Simulation summary

Formula  Symmetry  Case  Functional  Remark  Result
ordered Na0.5Li0.5Ta0.5Nb0.5O3  C2, no. 5  neutral oxygen vacancy (V_{O}) (site 3 of 3), 30-atom supercell, elemental reference states  DFT (PBEsol)  doubtful: it includes the strain energy of another functional's geometry  E_f 5.85 eV
Nb3MoCo8  P-4m2, no. 115  -  MACE-MPA-0 (machine-learned potential)  -  ΔEf -0.11 eV atom⁻¹
fluorite-type Al2Cu  Fm-3m, no. 225  -  DFT (PBEsol)  -  DOS within ~0.2 eV of EF 0.280 states/eV per atom; average Fermi velocity 11.46 10⁵ m/s
ordered WS0.5Se1.5  Pmn2_1, no. 31  neutral sulfur-on-tungsten antisite (S_{W}) (next to 6 Se), 24-atom host supercell  rev-vdW-DF2  -  computed largest gap near EF 0.265 eV
Al2GaB3N3P3  P31m, no. 157  -  DFT (PBE)  -  cell parameter a 5.515 angstrom; c-axis length 5.357 angstrom; D_calc 3.425 g cm⁻³; mean nearest-neighbor separation 1.780 angstrom; average bond length from Al to its 3 closest atoms 1.910 angstrom
AlSc2N3  C2/m, no. 12  -  DFT-LDA  -  mean atomic volume 10.0 Å³/atom
ordered PbGeSeS0.5Te1.5  Cm, no. 8  -  PET-MAD-S 1.6 (machine-learned potential)  doubtful: it relaxed to a cell whose proportions differ from the given one's by over 8%  ΔEf -0.20 eV atom⁻¹
AuPdSn2  P-3m1, no. 164  (11-20) face, 4.2 Å slab  PET-MAD-S 1.6 (machine-learned potential)  -  surface energy per unit area 0.70 J m⁻²
ordered Ga0.5Al0.5As0.5Sb0.5  R3m, no. 160  -  MACE-MPA-0 (machine-learned potential)  -  lowest zone-center optical phonon frequency (negative if imaginary) 55.37 1/cm
minrecordite CaZnC2O6  -  gallium dopant on a carbon site (Ga_{C}), 1/8 substitution  DFT (r2SCAN)  -  cell parameter a 4.853 angstrom; c-axis length 16.05 angstrom; doped-site bond distance d_avg, averaged over the 3 nearest neighbours 1.809 angstrom; change in average atomic volume 1.938 %
H5As3O10  P-1, no. 2  two-dimensional structure, 2-layer-thick film  WC  -  conduction band minimum below the vacuum level 4.21 eV
Ag2CoSn  P4/nmm  (100) surface, 8.2 Å film  DFT (PBE)  -  work function 4.39 eV